First-principles data

Q: What does LDA give for Pt3Au6ZnHg2 (space group Cmm2, #35) (remark: doubtful: it includes the strain energy of another functional's geometry)?
A: The mixing enthalpy with respect to P4mm PtAu2Zn and P4mm PtAu2Hg is 16.75 meV/atom.